Relaxed structures from a DFT study of Cd on In's site at the P core of the 90° Shockley partial in InP (F-43m)

They can include metastable forms and reference structures, such as a clean host or a free molecule. Learned potentials proposed many of the starting structures, and made any amorphous part.

The defect in the dipole's cell (CdIn287P288, charge -1), relaxed in r2SCAN:
576
Lattice="20.4103 -20.5032 0.021 22.9027 20.5032 -0.0398 0 0 16.707" pbc="T T T"
P 11.42 -10.66 0.022
P 21.136 -7.266 0.003
P 28.304 -7.263 0.003
In 8.951 -6.364 0.016
In 23.546 -6.4 0.001
In 30.699 -6.414 0.023
P 30.769 -3.855 0.01
P 37.69 -3.932 -0.003
P 8.851 -3.809 0.014
P 23.689 -3.847 -0.003
In 3.962 -2.977 0.005
In 18.933 -2.986 -0.002
In 26.086 -2.937 -0.008
P 19.364 -0.453 -0.008
In 1.104 0.428 0.001
In 8.183 0.407 0.034
P 36.872 2.938 -0.006
P 22.081 2.986 -0.009
In 17.381 3.897 -0.004
In 24.506 3.856 -0.01
P 17.444 6.441 0.005
P 24.606 6.417 -0.005
P 31.893 6.374 0.038
In 19.837 7.279 -0.004
In 27.028 7.266 0.001
In 34.307 7.259 -0.007
P 12.647 9.788 -0.013
P 19.843 9.831 0.003
P 27.054 9.831 -0.006
In 15.041 10.625 0.032
In 22.239 10.691 -0.009
In 29.473 10.686 0.007
P 22.183 13.25 -0.016
P 29.44 13.25 -0.016
In 17.388 14.024 -0.004
In 24.586 14.106 -0.022
In 19.633 17.493 -0.032
P 3.529 -0.439 0.066
In 31.834 3.789 0.114
P 15.003 13.173 0.088
In 14.547 0.592 0.196
In 33.169 -3.082 0.285
P 33.924 -0.613 0.893
In 12.057 0.595 1.462
P 35.998 -0.631 1.735
P 12.754 -3.717 1.928
In 12.673 -6.295 2.03
P 30.035 -0.485 1.996
In 25.395 0.429 1.968
In 40.843 0.449 2.038
P 11.425 3.038 2.013
In 28.185 3.826 2.048
In 6.754 3.897 2.031
In 13.788 3.939 2.047
In 9.065 7.282 2.029
In 23.222 17.512 2.048
P 22.838 20.058 2.045
P 17.62 -17.506 2.088
In 20.031 -16.647 2.093
P 19.911 -14.093 2.092
P 27.081 -14.06 2.066
In 15.025 -13.268 2.098
In 22.318 -13.239 2.091
P 15.036 -10.687 2.093
P 22.287 -10.683 2.088
P 29.448 -10.68 2.077
In 31.857 -9.897 2.087
In 10.215 -9.76 2.115
In 17.463 -9.824 2.095
In 24.687 -9.817 2.089
P 31.841 -7.361 2.091
P 17.518 -7.258 2.1
P 24.725 -7.265 2.087
P 10.232 -7.173 2.103
In 19.945 -6.404 2.093
In 27.124 -6.408 2.086
P 27.233 -3.858 2.07
P 5.221 -3.813 2.105
P 20.098 -3.845 2.099
In 36.504 -3.143 2.098
In 22.525 -2.965 2.08
In 29.628 -3 2.104
In 7.645 -2.913 2.141
In 15.282 -2.928 2.059
P 15.907 -0.442 2.118
P 22.941 -0.428 2.067
In 4.781 0.432 2.13
In 18.282 0.423 2.108
P 4.39 2.978 2.07
P 18.512 2.98 2.084
P 25.723 2.985 2.064
In 35.521 3.714 2.079
In 20.908 3.849 2.083
P 35.506 6.316 2.067
P 21.01 6.408 2.086
P 28.242 6.401 2.089
P 13.842 6.473 2.082
In 30.675 7.241 2.128
In 16.247 7.26 2.093
In 23.412 7.276 2.084
P 16.246 9.805 2.115
P 23.439 9.838 2.082
P 30.707 9.826 2.096
In 18.636 10.66 2.093
In 25.848 10.699 2.081
P 18.584 13.212 2.093
P 25.811 13.262 2.071
In 20.969 14.085 2.075
In 28.228 14.129 2.076
P 20.835 16.641 2.056
In 34.219 -6.536 2.221
P 33.024 2.873 2.242
P 7.235 -0.375 2.252
P 34.157 -3.999 2.407
In 32.316 0.397 2.641
P 12.319 -0.418 3.854
In 28.844 0.409 4.024
In 37.073 0.426 3.984
In 11.645 -2.883 4.088
P 26.444 -0.435 4.129
P 39.558 -0.437 4.054
In 1.131 0.434 4.15
P 14.925 2.971 4.12
P 36.844 2.971 4.144
P 7.874 3.105 4.141
In 24.517 3.85 4.147
In 39.281 3.838 4.128
In 10.266 3.938 4.111
P 10.256 6.48 4.119
P 24.436 16.65 4.141
In 19.633 17.527 4.13
P 21.225 -17.518 4.18
In 23.626 -16.66 4.183
P 16.274 -14.105 4.179
P 23.505 -14.106 4.179
In 25.901 -13.25 4.173
In 18.695 -13.247 4.179
P 11.42 -10.68 4.194
P 18.677 -10.687 4.178
P 25.853 -10.7 4.175
In 28.25 -9.87 4.17
In 13.833 -9.767 4.172
In 21.091 -9.83 4.176
P 21.142 -7.272 4.175
P 28.248 -7.332 4.175
P 13.861 -7.183 4.151
In 30.661 -6.594 4.19
In 16.312 -6.365 4.183
In 23.548 -6.399 4.171
In 9.03 -6.234 4.194
P 30.636 -4.076 4.168
P 37.7 -3.905 4.199
P 16.432 -3.802 4.191
P 23.691 -3.845 4.167
P 9.065 -3.628 4.199
In 3.937 -2.989 4.183
In 18.901 -2.966 4.18
In 26.1 -2.979 4.154
P 3.535 -0.446 4.174
P 19.36 -0.435 4.239
In 14.717 0.399 4.194
In 21.792 0.435 4.179
P 29.352 2.944 4.182
P 22.093 2.987 4.167
In 17.316 3.827 4.163
P 31.878 6.347 4.24
P 17.411 6.387 4.18
P 24.619 6.418 4.166
In 19.807 7.246 4.172
In 34.304 7.234 4.161
In 12.654 7.287 4.168
In 27.037 7.286 4.167
P 12.64 9.826 4.173
P 19.829 9.803 4.176
P 27.079 9.857 4.167
In 15.049 10.612 4.21
In 22.224 10.675 4.17
In 29.502 10.735 4.174
P 22.174 13.234 4.162
P 29.509 13.318 4.159
In 17.391 14.043 4.186
In 24.575 14.094 4.157
In 31.841 3.76 4.323
P 15.025 13.151 4.261
In 8.359 0.587 4.381
In 32.916 -3.124 4.492
P 32.253 -0.638 5.141
In 10.844 0.588 5.652
P 30.175 -0.633 5.961
P 36.122 -0.502 6.133
In 40.813 0.433 6.143
In 29.585 -3.126 6.24
In 25.366 0.458 6.245
P 11.431 3.036 6.175
In 20.896 3.837 6.25
In 13.823 3.855 6.223
In 28.135 3.852 6.24
P 13.835 6.411 6.238
In 9.066 7.276 6.221
P 25.801 13.245 6.244
In 20.97 14.093 6.247
In 28.216 14.106 6.241
P 20.832 16.653 6.222
In 23.219 17.524 6.225
P 22.845 20.074 6.192
P 17.596 -17.517 6.26
In 20.015 -16.661 6.266
P 19.901 -14.103 6.27
P 27.081 -14.066 6.275
In 15.068 -13.223 6.268
In 22.31 -13.25 6.268
P 15.052 -10.655 6.256
P 22.277 -10.692 6.268
P 29.449 -10.682 6.261
In 31.854 -9.882 6.29
In 10.216 -9.767 6.28
In 17.479 -9.813 6.264
In 24.677 -9.827 6.26
P 17.532 -7.254 6.257
P 24.708 -7.274 6.264
P 31.845 -7.344 6.301
P 10.231 -7.179 6.278
In 19.957 -6.402 6.262
In 27.111 -6.445 6.265
In 12.671 -6.299 6.264
P 27.19 -3.894 6.261
P 5.2 -3.843 6.263
P 20.109 -3.848 6.257
P 12.741 -3.715 6.27
In 22.535 -2.975 6.257
In 36.503 -3.05 6.272
In 7.612 -2.92 6.264
In 15.249 -2.913 6.302
P 6.989 -0.432 6.315
P 22.956 -0.437 6.265
In 4.621 0.425 6.297
In 18.121 0.43 6.311
P 4.38 2.983 6.257
P 18.487 2.976 6.257
P 25.692 3.005 6.256
In 35.631 3.841 6.276
In 6.755 3.887 6.257
P 21.002 6.4 6.26
P 28.232 6.416 6.264
P 35.554 6.404 6.253
In 16.231 7.241 6.269
In 23.407 7.264 6.251
In 30.664 7.264 6.303
P 16.242 9.79 6.295
P 23.434 9.826 6.256
P 30.701 9.84 6.269
In 18.634 10.645 6.264
In 25.844 10.685 6.254
P 18.592 13.197 6.263
In 34.235 -6.534 6.366
P 15.659 -0.376 6.418
P 33.216 2.937 6.428
P 34.191 -3.992 6.48
In 33.839 0.459 6.824
P 10.572 -0.436 8.028
In 29.137 0.434 8.191
In 37.358 0.403 8.166
In 25.894 -13.2 8.347
In 28.278 -9.818 8.347
P 13.895 -7.229 8.328
P 37.694 -3.933 8.347
P 16.487 -3.842 8.346
In 26.109 -2.956 8.346
In 11.269 -2.904 8.26
P 19.367 -0.452 8.347
P 39.745 -0.454 8.278
P 26.645 -0.429 8.265
In 21.774 0.439 8.334
P 36.875 2.936 8.345
P 7.931 2.981 8.323
P 22.076 2.989 8.345
P 29.39 2.979 8.313
P 15.003 3.106 8.336
In 10.293 3.892 8.275
In 17.38 3.898 8.35
In 24.495 3.862 8.343
In 39.287 3.852 8.323
P 10.254 6.439 8.302
P 24.601 6.42 8.349
In 12.657 7.244 8.327
In 19.834 7.28 8.35
In 34.304 7.25 8.346
P 12.649 9.785 8.34
P 27.053 9.828 8.348
In 22.237 10.692 8.344
P 29.439 13.248 8.338
P 22.182 13.251 8.337
In 17.391 14.022 8.347
In 24.585 14.108 8.332
P 24.452 16.664 8.314
In 19.637 17.493 8.319
P 21.215 -17.52 8.356
In 23.612 -16.657 8.361
P 16.278 -14.091 8.361
P 23.51 -14.098 8.357
In 18.698 -13.237 8.36
P 11.417 -10.667 8.375
P 18.675 -10.676 8.358
P 25.873 -10.652 8.35
In 13.842 -9.799 8.352
In 21.091 -9.821 8.356
P 21.14 -7.261 8.357
P 28.303 -7.265 8.356
In 8.95 -6.366 8.369
In 16.336 -6.395 8.351
In 23.551 -6.395 8.355
In 30.704 -6.434 8.378
P 30.781 -3.871 8.364
P 8.85 -3.811 8.368
P 23.699 -3.835 8.352
In 3.962 -2.977 8.359
In 18.935 -2.985 8.352
P 3.529 -0.439 8.419
In 1.104 0.428 8.354
In 8.183 0.406 8.388
P 17.443 6.442 8.358
P 31.882 6.361 8.391
In 27.023 7.264 8.355
P 19.841 9.832 8.357
In 15.043 10.619 8.384
In 29.472 10.684 8.361
P 15.008 13.166 8.437
In 14.544 0.593 8.549
In 31.865 3.779 8.463
In 33.184 -3.093 8.635
P 33.939 -0.623 9.246
In 12.055 0.595 9.815
P 36.009 -0.634 10.094
P 12.753 -3.718 10.281
P 17.621 -17.506 10.442
In 20.032 -16.647 10.447
P 19.912 -14.093 10.446
P 27.081 -14.06 10.42
In 22.319 -13.239 10.444
P 15.036 -10.686 10.447
P 22.287 -10.683 10.442
P 29.447 -10.682 10.431
In 31.859 -9.904 10.442
In 17.464 -9.823 10.449
In 24.687 -9.817 10.443
P 31.845 -7.368 10.447
P 24.724 -7.263 10.441
In 19.948 -6.402 10.447
In 27.125 -6.415 10.442
In 12.673 -6.297 10.383
P 27.232 -3.859 10.434
In 22.531 -2.965 10.438
In 15.281 -2.928 10.412
P 30.053 -0.497 10.355
P 22.955 -0.426 10.415
In 25.403 0.444 10.358
In 40.844 0.449 10.391
P 4.389 2.978 10.423
P 11.425 3.038 10.367
P 18.51 2.982 10.437
P 25.713 2.994 10.42
In 35.535 3.718 10.432
In 28.171 3.818 10.437
In 6.754 3.896 10.385
In 13.788 3.939 10.401
In 20.905 3.852 10.44
P 35.506 6.318 10.422
P 21.007 6.411 10.44
P 28.243 6.391 10.437
P 13.841 6.473 10.436
In 9.064 7.281 10.383
In 16.247 7.26 10.448
In 23.409 7.277 10.441
P 23.437 9.839 10.436
P 30.706 9.821 10.449
In 18.636 10.66 10.447
In 25.847 10.701 10.434
P 18.584 13.212 10.447
P 25.81 13.263 10.424
In 20.969 14.085 10.429
In 28.227 14.129 10.429
P 20.835 16.641 10.41
In 23.222 17.512 10.402
P 22.838 20.058 10.399
In 15.026 -13.266 10.451
In 10.214 -9.763 10.469
P 17.519 -7.257 10.453
P 10.231 -7.175 10.456
P 5.22 -3.814 10.459
P 20.104 -3.843 10.452
In 36.516 -3.147 10.452
In 29.632 -3.037 10.453
In 7.644 -2.913 10.494
P 15.905 -0.442 10.469
In 4.78 0.432 10.484
In 18.279 0.424 10.461
In 30.676 7.237 10.488
P 16.245 9.805 10.47
In 34.226 -6.55 10.571
P 7.234 -0.375 10.606
P 33.031 2.884 10.6
P 34.172 -4.015 10.75
In 32.361 0.407 10.99
P 12.319 -0.418 12.207
In 37.08 0.425 12.345
In 11.645 -2.883 12.441
P 39.563 -0.438 12.408
In 28.859 0.402 12.422
P 21.225 -17.518 12.534
In 23.626 -16.659 12.537
P 16.275 -14.104 12.533
P 23.506 -14.105 12.533
In 18.695 -13.246 12.532
In 25.901 -13.249 12.526
P 11.42 -10.68 12.548
P 18.678 -10.686 12.531
P 25.854 -10.698 12.528
In 28.251 -9.869 12.524
In 13.833 -9.767 12.526
In 21.092 -9.829 12.531
P 21.144 -7.271 12.53
P 28.25 -7.33 12.53
P 13.861 -7.182 12.505
In 30.663 -6.591 12.542
In 16.312 -6.365 12.537
In 23.55 -6.397 12.529
In 9.03 -6.234 12.547
P 30.645 -4.074 12.523
P 16.432 -3.802 12.543
P 23.694 -3.844 12.524
In 3.936 -2.989 12.537
In 18.901 -2.965 12.532
In 26.104 -2.978 12.527
P 3.535 -0.446 12.528
P 26.456 -0.434 12.498
In 1.131 0.435 12.504
In 14.716 0.399 12.547
In 21.793 0.436 12.531
P 29.354 2.941 12.545
P 14.925 2.971 12.474
P 22.093 2.988 12.52
P 36.844 2.97 12.502
P 7.874 3.105 12.495
In 17.315 3.828 12.518
In 24.518 3.849 12.522
In 39.282 3.838 12.483
In 10.265 3.938 12.465
P 17.41 6.387 12.535
P 24.619 6.417 12.519
P 10.256 6.48 12.473
In 19.806 7.246 12.529
In 34.304 7.234 12.518
In 12.654 7.287 12.524
In 27.037 7.285 12.52
P 12.64 9.825 12.53
P 19.829 9.804 12.531
P 27.079 9.856 12.516
In 22.224 10.675 12.525
In 29.502 10.735 12.528
P 22.173 13.234 12.517
P 29.509 13.318 12.511
In 17.391 14.041 12.541
In 24.575 14.094 12.511
P 24.435 16.65 12.495
In 19.634 17.526 12.486
P 37.702 -3.906 12.557
P 9.065 -3.628 12.552
P 19.36 -0.434 12.587
P 31.878 6.347 12.598
In 15.05 10.611 12.566
P 15.025 13.15 12.619
In 8.359 0.587 12.735
In 31.841 3.76 12.69
In 32.936 -3.132 12.824
P 32.285 -0.652 13.435
In 10.844 0.588 14.005
P 30.241 -0.607 14.307
P 36.127 -0.502 14.491
In 40.814 0.433 14.5
P 11.431 3.037 14.529
P 22.845 20.074 14.546
P 17.596 -17.517 14.615
In 20.014 -16.66 14.62
P 19.901 -14.103 14.623
P 27.081 -14.066 14.628
In 15.067 -13.223 14.621
In 22.311 -13.249 14.622
P 15.053 -10.656 14.609
P 22.279 -10.69 14.622
P 29.449 -10.681 14.615
In 31.853 -9.875 14.644
In 10.217 -9.764 14.635
In 17.479 -9.814 14.617
In 24.679 -9.823 14.614
P 17.531 -7.255 14.61
P 24.715 -7.271 14.618
P 10.232 -7.176 14.631
In 19.955 -6.403 14.616
In 27.117 -6.431 14.621
In 12.672 -6.298 14.617
P 27.206 -3.883 14.625
P 5.2 -3.843 14.616
P 20.106 -3.849 14.609
P 12.742 -3.714 14.623
In 29.596 -3.072 14.584
In 22.531 -2.974 14.614
In 36.499 -3.05 14.628
In 7.612 -2.92 14.618
P 22.948 -0.438 14.612
In 25.367 0.442 14.635
P 4.38 2.983 14.611
P 18.488 2.975 14.61
P 25.706 2.996 14.613
In 20.898 3.835 14.606
In 35.623 3.839 14.632
In 6.755 3.888 14.611
In 13.823 3.855 14.577
In 28.152 3.858 14.629
P 13.836 6.411 14.593
P 21.004 6.398 14.613
P 28.232 6.426 14.611
P 35.555 6.403 14.608
In 16.231 7.242 14.625
In 9.066 7.277 14.575
In 23.41 7.262 14.608
P 23.435 9.825 14.609
P 30.702 9.844 14.622
In 18.634 10.645 14.62
In 25.846 10.683 14.606
P 18.592 13.197 14.619
P 25.802 13.244 14.596
In 20.97 14.093 14.602
In 28.216 14.106 14.593
P 20.831 16.653 14.578
In 23.219 17.524 14.58
P 31.842 -7.338 14.657
In 34.233 -6.528 14.722
In 15.25 -2.912 14.654
P 6.989 -0.432 14.669
In 4.621 0.425 14.651
In 18.123 0.43 14.663
In 30.663 7.267 14.663
P 16.241 9.792 14.652
P 34.186 -3.988 14.837
P 15.66 -0.376 14.771
P 33.21 2.939 14.79
In 33.832 0.456 15.156
P 10.573 -0.435 16.382
In 37.355 0.407 16.523
Cd 29.122 0.455 16.525
In 11.27 -2.903 16.614
P 26.639 -0.45 16.626
P 39.743 -0.453 16.633
In 10.293 3.893 16.629
P 21.215 -17.52 16.71
In 23.613 -16.657 16.715
P 16.277 -14.091 16.714
P 23.51 -14.098 16.71
In 18.698 -13.238 16.714
In 25.894 -13.199 16.7
P 18.674 -10.678 16.711
P 25.873 -10.651 16.704
In 13.845 -9.796 16.706
In 21.089 -9.824 16.71
In 28.277 -9.814 16.7
P 13.896 -7.226 16.681
In 16.337 -6.394 16.704
P 16.486 -3.841 16.699
In 21.773 0.436 16.685
P 7.932 2.982 16.676
P 29.401 2.988 16.67
P 15.004 3.105 16.689
In 39.283 3.853 16.677
P 10.254 6.44 16.655
In 12.656 7.247 16.68
P 24.453 16.663 16.667
